DFT results

compound, symmetry, case, observed, functional, remark, result
CuAlAsI, -, "sheet, +1.2% biaxial strain in its plane", -, GGA-PBEsol, -, average DOS within approximately ±0.2 eV of the Fermi level 0.527 states/eV per atom
MgGa2P2, R-3m, on the lattice of MgGa2As2, -, r²SCAN, -, average DOS within approximately ±0.2 eV of the Fermi level 0.079 states/eV per atom
NbSi2CGe2, #156, same cell size and shape as ZrSi2CGe2, -, GGA-PBE, -, average DOS within approximately ±0.2 eV of the Fermi level 0.414 states/eV per atom
ordered Na0.5Rb0.5Au, #225, -, -, GGA-PBE, -, average DOS within approximately ±0.2 eV of the Fermi level 0.080 states/eV per atom; elastic tensor component C11 25.09 GPa; elastic tensor component C12 11.54 GPa; elastic tensor component C44 -11.66 GPa
YCu, #221, -, -, BLYP, -, average DOS within approximately ±0.2 eV of the Fermi level 0.608 states/eV per atom; average vF 5.709 10⁵ m/s
VSnSe4, -, "2D form, uniaxial Δa/a0 = +2%, with a the shortest lattice vector", -, LDA, -, average DOS within approximately ±0.2 eV of the Fermi level 0.469 states/eV per atom
Pd2GeBi, #8, +1% [100] uniaxial strain, -, GGA-PBEsol, -, average DOS within approximately ±0.2 eV of the Fermi level 0.356 states/eV per atom
LiCdH2, P4/mmm, at 2.5 GPa, -, r²SCAN, -, average DOS within approximately ±0.2 eV of the Fermi level 0.161 states/eV per atom; average vF 9.264 10⁵ m/s
TaWSSe3, #156, (0001) plane strained biaxially by +0.75%, -, PBE+D3(BJ), -, average DOS within approximately ±0.2 eV of the Fermi level 0.433 states/eV per atom; strain energy 1.460 meV/atom; average in-plane stress (tensile positive) 1.699 GPa
InSn, #21, -, -, GGA-PBE, -, average DOS within approximately ±0.2 eV of the Fermi level 0.494 states/eV per atom
FePtNi2, #12, -, -, GGA-PBE, -, average DOS within approximately ±0.2 eV of the Fermi level 1.272 states/eV per atom; average vF 2.425 10⁵ m/s; spin polarization around the Fermi energy -71.99 %; maximum local spin moment 2.797 μ_B
ordered Ta0.5Nb0.5Co3, #123, +3% [001] uniaxial strain, -, WC, -, average DOS within approximately ±0.2 eV of the Fermi level 1.012 states/eV per atom
L12 ScGa3, Pm-3m, -, -, LDA, -, average DOS within approximately ±0.2 eV of the Fermi level 0.421 states/eV per atom
SiSn, R3m, +1.8% shear strain between [1-100] and [11-20], -, GGA-PBEsol, -, average DOS within approximately ±0.2 eV of the Fermi level 0.104 states/eV per atom; shear stress 0.436 GPa
AlCoPtNi, Pmmm, -, -, GGA-PBEsol, -, average DOS within approximately ±0.2 eV of the Fermi level 1.005 states/eV per atom; average vF 2.323 10⁵ m/s; spin polarization around the Fermi energy -65.13 %; maximum local spin moment 1.341 μ_B
ZrTa2, #139, +1.5% [001] uniaxial strain, -, LDA, -, "average DOS within approximately ±0.2 eV of the Fermi level 1.307 states/eV per atom; strain energy 1.546 meV/atom; σ (uniaxial, tension positive) 2.006 GPa"
Co3Fe, P-6m2, -, -, GGA-PBE, -, average DOS within approximately ±0.2 eV of the Fermi level 1.058 states/eV per atom; average vF 2.569 10⁵ m/s; spin polarization around the Fermi energy -63.27 %; maximum local spin moment 2.431 μ_B; Drude plasma energy ħω_p averaged over directions 5.425 eV; Drude ħω_p (ab-plane component) 5.439 eV
TaRu2Al, #123, +2.25% [100]/[001] shear strain, -, r²SCAN, -, average DOS within approximately ±0.2 eV of the Fermi level 0.206 states/eV per atom; average vF 4.970 10⁵ m/s; strain energy 2.773 meV/atom; shear stress 2.697 GPa
SrAu5, #191, -, -, r²SCAN+D3(BJ), doubtful, average DOS within approximately ±0.2 eV of the Fermi level 0.324 states/eV per atom
L12 Pt3Cd, -, -, -, GGA-PBEsol, -, average DOS within approximately ±0.2 eV of the Fermi level 0.969 states/eV per atom; average vF 4.009 10⁵ m/s
AlAg, #166, -, -, PBE+rVV10L, -, average DOS within approximately ±0.2 eV of the Fermi level 0.354 states/eV per atom; average vF 9.579 10⁵ m/s
Mo2Ta2CN3, #156, -, -, GGA-PBEsol, -, average DOS within approximately ±0.2 eV of the Fermi level 0.312 states/eV per atom
CoMnO2, #166, -, -, PBE+U, -, average DOS within approximately ±0.2 eV of the Fermi level 1.148 states/eV per atom; average vF 0.467 10⁵ m/s; spin polarization around the Fermi energy 100 %; maximum local spin moment 4.608 μ_B
titanium monosilicide (TiSi), #65, +1.6% [001] uniaxial strain, -, TPSS, -, average DOS within approximately ±0.2 eV of the Fermi level 0.550 states/eV per atom
Ti3P2S3, #189, -, -, GGA-PBEsol, -, average DOS within approximately ±0.2 eV of the Fermi level 0.323 states/eV per atom
metallic lead (Pb), #225, -, "shear modulus 5.4 GPa (polycrystal, rolled), Young's modulus 16 GPa (thin rod), C11 49.66 GPa (fcc, single crystal, 296 K), C12 39.2 GPa (single crystal, 293 K, ultrasonic)", GGA-PBEsol, -, average DOS within approximately ±0.2 eV of the Fermi level 0.491 states/eV per atom; average vF 14.28 10⁵ m/s; Hill shear modulus 12.02 GPa; modulus of elasticity (Hill average) 33.28 GPa; elastic tensor component C11 55.71 GPa; elastic tensor component C12 44.02 GPa
W2MoN3, #187, -3% [1-100] uniaxial strain, -, GGA-PBEsol, -, "average DOS within approximately ±0.2 eV of the Fermi level 0.527 states/eV per atom; strain energy 16.64 meV/atom; σ (uniaxial, tension positive) -17.84 GPa"
Y2PICl2, #47, -, -, GGA-PBE, -, average DOS within approximately ±0.2 eV of the Fermi level 0.231 states/eV per atom
2H-niobium disulphide, -, under an applied pressure of 6 GPa, -, rSCAN, -, average DOS within approximately ±0.2 eV of the Fermi level 0.804 states/eV per atom
AuMg3, P-6m2, -, -, GGA-PBEsol, -, average DOS within approximately ±0.2 eV of the Fermi level 0.347 states/eV per atom; average vF 8.699 10⁵ m/s
Hf2SSe2Te, P3m1, -2.4% biaxial strain in the (0001) plane, -, GGA-PBEsol, -, average DOS within approximately ±0.2 eV of the Fermi level 0.245 states/eV per atom
V4Zn5, I4/mmm, -, -, LDA (VWN), -, average DOS within approximately ±0.2 eV of the Fermi level 0.687 states/eV per atom